Simulation summary

crystal	symmetry	system	method	remark	result
ScAgZn4	P63mc	-	HSE03	-	average volume per atom 16.4 A^3/atom
orthorhombic CaTiO3	Pnma	In substituting for Ca, 1 in 8	r²SCAN+rVV10	doubtful: it includes the strain energy of another functional's geometry	energy of substitution 5.02 eV
Y4Au3Zn	P4/mmm	Sn substituting for Zn, on 1 of 4 sublattice sites	SevenNet-l3i5 (machine-learned potential)	-	energy of substitution -0.76 eV
Mg2LaY2	Cmcm	-	PET-OMat-S (machine-learned potential)	without LO-TO splitting	highest phonon wavenumber at q = 0 (without LO–TO splitting) 209 cm-1
Nb6VPd	I4/mmm	Ta substituting for vanadium, on 1 of 4 sublattice sites	DFT-PBEsol	-	energy of substitution -0.20 eV
GaAlSe3	C2/m	isolated sheet, 2 monolayers	rev-vdW-DF2	-	electron affinity (EA) 4.75 eV
In8Se	-	(100) film, about 11 Å thick, with Fe for the outermost In	DFT (r2SCAN)	-	magnetization M 0.70 μB per atom
MnBe5Te6	Cm	-	MACE-MPA-0 (machine-learned potential)	-	E_form -0.31 eV/atom